DFT results

When the CuMg₂Y₂ (100) surface (space group Ibam) (12.7-Å-thick slab) is calculated with r2SCAN, the surface energy σ is 1.19 J m⁻².
We ran r2SCAN on the Ag₂Gd (101) surface (space group I4/mmm) (13.7-Å-thick slab) and found that its surface energy σ is 1.25 J m⁻².
We ran r2SCAN on the (100) surface of ZrPd6Au2 (space group C2/m) (8.4 Å film) and found that its surface energy σ is 1.62 J m⁻².
When the NpSb (001) surface (space group Fm3̄m) (15.3-Å-thick slab) is calculated with PBEsol+D3(BJ)-ATM (remark: doubtful: it includes the strain energy of another functional's geometry), the surface energy σ is 1.31 J m⁻².
When the (10-11) surface of AlB2-type TiB2 (space group P6/mmm) (12.1 Å film) is calculated with HSE06 (remark: doubtful: it includes the strain energy of another functional's geometry), the surface energy σ is 3.40 J m⁻².
When the Ag₂KSbSe₄ (100) surface (space group I4̄2m) (17.5-Å-thick slab) is calculated with MS1 (remark: doubtful: it includes the strain energy of another functional's geometry), the surface energy σ is 0.10 J m⁻².
We ran r2SCAN+D3(BJ) on the BNbV (001) surface (space group I4/mmm) (6.5-Å-thick slab) and found that its surface energy σ is 3.53 J m⁻².
When the CN₂O₂Y₂ (112̄0) surface (space group P3̄m1) (9.2-Å-thick slab) is calculated with optB86b-vdW (remark: doubtful: it includes the strain energy of another functional's geometry), the surface energy σ is 1.21 J m⁻².
We ran PBEsol on the Cu₃Ni₆SbSn₂ (101̄0) surface (space group P3̄m1) (7.2-Å-thick slab) and found that its surface energy σ is 1.45 J m⁻².
When the (10-10) surface of La2Ir (space group P-3m1) (7.3 Å film) is calculated with r2SCAN, the surface energy σ is 0.91 J m⁻².
When the (11-20) surface of SrNiGe2 (space group R-3m) (6.0 Å film) is calculated with HSE06 (remark: doubtful: it includes the strain energy of another functional's geometry), the surface energy σ is 0.87 J m⁻².
When the Ca₈Y (001) surface (space group I4/mmm) (5.4-Å-thick slab) is calculated with HSE06 (remark: doubtful: it includes the strain energy of another functional's geometry), the surface energy σ is 0.50 J m⁻².
When the Rh₃Y₂Zr (101̄0) surface (space group P3̄m1) (16.3-Å-thick slab) is calculated with PBEsol, the surface energy σ is 1.45 J m⁻².
We ran r2SCAN on the (11-20) surface of Ir2Co5 (space group R-3m) (6.5 Å film) (remark: doubtful: it includes the strain energy of another functional's geometry) and found that its surface energy σ is 2.50 J m⁻².
We ran HSEsol on the Cr₂Mg₂O₇ (110) surface (space group C2/m) (9.9-Å-thick slab) (remark: doubtful: it includes the strain energy of another functional's geometry) and found that its surface energy σ is 0.32 J m⁻².
When the H₂Ra₂Te (101) surface (space group I4/mmm) (8.5-Å-thick slab) is calculated with PBEsol, the surface energy σ is 0.47 J m⁻².
When the AuCu₄ (010) surface (space group Immm) (5.3-Å-thick slab) is calculated with PET-OMat-S (machine-learned potential), the surface energy σ is 1.42 J m⁻². Experimentally, Cu0.8Au0.2 (alloy) has a mean surface energy of 1.16 J/m² (1123 K).
When the Al₂AuZr₂ (100) surface (space group P4/mbm) (9.8-Å-thick slab) is calculated with r2SCAN+SOC (remark: doubtful: it includes the strain energy of another functional's geometry), the surface energy σ is 1.90 J m⁻².
We ran HSE06 on the Ag₂RuSc₃ (110) surface (space group P4/mmm) (6.9-Å-thick slab) (remark: doubtful: it includes the strain energy of another functional's geometry) and found that its surface energy σ is 1.49 J m⁻².
We ran r2SCAN+SOC on the (11-20) surface of TaVMoC2 (space group R3m) (6.0 Å film) and found that its surface energy σ is 3.21 J m⁻².
When the CuPd₂Sc (100) surface (space group I4/mmm) (4.0-Å-thick slab) is calculated with r2SCAN+SOC, the surface energy σ is 1.69 J m⁻².
When the Ge₂Si₂Ti₅W (010) surface (space group Cmmm) (6.5-Å-thick slab) is calculated with PBEsol, the surface energy σ is 1.49 J m⁻².
When the Co₄Ti₃V (110) surface (space group P4/mmm) (8.3-Å-thick slab) is calculated with SevenNet-0 (machine-learned potential), the surface energy σ is 1.34 J m⁻².
We ran r2SCAN on the Ga₂InSb₃ (010) surface (space group Cmc2₁) (11.4-Å-thick slab) and found that its surface energy σ is 0.42 J m⁻².